{"formula": "BaAg₂SiTe₃Se", "sg": "Cm, monoclinic", "xc": "BLYP", "remark": "doubtful: it relaxed to a cell whose proportions differ from the given one's by over 8%", "electron band mass [mₑ]": 0.13}